{"formula": "TiSnS3Se", "sg": "Ima2", "case": "neutral V_{Sn} center, 24-atom host supercell, chemical potentials taken from the elemental phases", "xc": "SevenNet-l3i5 (machine-learned potential)", "energy of formation [eV]": 2.43}
{"formula": "Zr3TiPt4Si4", "sg": "Pm", "case": "neutral Zr vacancy (next to 6 Pt, 5 Si and 4 Zr), 24-atom cell, from the pure elements", "xc": "GGA-PBEsol", "energy of formation [eV]": 4.05}
{"formula": "Mg17La2", "sg": "P6_3/mmc", "case": "neutral Mg_{La} center (18-fold site), La-rich case, periodic cell with 38 atoms", "xc": "PET-MAD-S 1.6 (machine-learned potential)", "energy of formation [eV]": 1.89}
{"formula": "ordered Zr0.5Ti0.5Si2", "sg": "Amm2", "case": "neutral V_{Si} center (site 4 of 4), 30-atom host supercell, chemical potentials taken from the elemental phases", "xc": "MACE-MPA-0 (machine-learned potential)", "energy of formation [eV]": 1.88}
{"formula": "HgBa2CuO4", "sg": "P4/mmm", "case": "neutral Hg interstitial, 32-atom cell, from the pure elements", "xc": "GGA-PBEsol", "energy of formation [eV]": 1.17}
{"formula": "Mg2SnGeO6", "sg": "R3", "case": "neutral Sn_{i} center, 40-atom host supercell, chemical potentials taken from the elemental phases", "xc": "r²SCAN", "remark": "doubtful: it includes the strain energy of another functional's geometry", "energy of formation [eV]": 7.18}
{"formula": "ZnTe", "sg": "Imm2", "case": "neutral Zn vacancy, under -3% of biaxial strain in the (110) plane, 32-atom cell, Te-rich", "xc": "BLYP", "remark": "doubtful: it includes the strain energy of another functional's geometry", "energy of formation [eV]": 0.70}
{"formula": "AgAl5S8", "sg": "F-43m", "case": "neutral Ag_{S} center (next to 1 Ag and 3 Al), 28-atom host supercell, chemical potentials taken from the elemental phases", "xc": "vdW-DF-cx", "remark": "doubtful: it includes the strain energy of another functional's geometry", "energy of formation [eV]": 4.38}
{"formula": "tetragonal zirconia", "case": "neutral Zr_{i} center, O-rich case, periodic cell with 48 atoms", "xc": "PW91", "remark": "doubtful: it includes the strain energy of another functional's geometry", "energy of formation [eV]": 13.92}
{"formula": "LuScSbBi", "sg": "R3m", "case": "neutral V_{Bi} center, 28-atom host supercell, chemical potentials taken from the elemental phases", "xc": "GGA-PBE", "remark": "doubtful", "energy of formation [eV]": 2.60}
{"formula": "CoNiO3", "sg": "R-3", "case": "neutral Li interstitial, 40-atom cell, from the pure elements", "xc": "LDA", "remark": "doubtful: it includes the strain energy of another functional's geometry", "energy of formation [eV]": -2.08}
{"formula": "LiBiSe2", "sg": "R-3m", "case": "neutral Se_{Bi} center, 28-atom host supercell, chemical potentials taken from the elemental phases", "xc": "GGA-PBE", "energy of formation [eV]": 2.56}
{"formula": "MnP2GeSe6", "case": "neutral V_{Se} center in a sheet, 30-atom host supercell, chemical potentials taken from the elemental phases", "xc": "SevenNet-0 (machine-learned potential)", "energy of formation [eV]": 0.35}
{"formula": "MgCd2ZnO4", "sg": "Pm", "case": "neutral V_{Cd} center (site 2 of 2), 32-atom host supercell, chemical potentials taken from the elemental phases", "xc": "GGA-PBEsol", "energy of formation [eV]": 4.55}
{"formula": "ordered Ta0.5Nb0.5P", "sg": "Cm", "case": "neutral V_{P} center (site 6 of 6), 36-atom host supercell, chemical potentials taken from the elemental phases", "xc": "r²SCAN", "energy of formation [eV]": 4.41}
{"formula": "ZrMoN2", "sg": "P-6m2", "case": "neutral O_{i} center, 32-atom host supercell, chemical potentials taken from the elemental phases", "xc": "r²SCAN", "energy of formation [eV]": -1.62}
{"formula": "Sc3SnC", "sg": "Pm-3m", "case": "neutral Sc interstitial, 35-atom cell, from the pure elements", "xc": "SevenNet-l3i5 (machine-learned potential)", "energy of formation [eV]": 2.86}
{"formula": "Re2N", "sg": "P63/mmc", "case": "neutral B interstitial, 24-atom cell, N-rich", "xc": "GGA-PBE", "remark": "doubtful: it includes the strain energy of another functional's geometry", "energy of formation [eV]": 2.28}
{"formula": "MgZn2O3", "sg": "P3m1", "case": "neutral V_{Mg} center (site 2 of 2), 36-atom host supercell, chemical potentials taken from the elemental phases", "xc": "SevenNet-0 (machine-learned potential)", "energy of formation [eV]": 7.94}
{"formula": "V2AlC MAX phase", "sg": "P63/mmc", "case": "neutral Al-on-V antisite, 32-atom cell, from the pure elements", "xc": "WC", "remark": "doubtful: it includes the strain energy of another functional's geometry", "energy of formation [eV]": 1.50}
{"formula": "SnSi5", "sg": "I-4m2", "case": "neutral V_{Sn} center, Si-rich case, periodic cell with 30 atoms", "xc": "MS2", "remark": "doubtful: it includes the strain energy of another functional's geometry", "energy of formation [eV]": 2.70}
{"formula": "HfZrN2", "sg": "P-6m2", "case": "neutral Zr vacancy, 36-atom cell, from the pure elements", "xc": "PET-OMat-S (machine-learned potential)", "energy of formation [eV]": 3.68}
{"formula": "GeAsSe", "case": "neutral As vacancy in a sheet, 24-atom cell, from the pure elements", "xc": "GGA-PBE", "energy of formation [eV]": 1.53}
{"formula": "ScGaAl2N4", "sg": "Pm", "case": "neutral V_{Al} center (site 2 of 2), 32-atom host supercell, chemical potentials taken from the elemental phases", "xc": "GGA-PBEsol", "energy of formation [eV]": 9.15}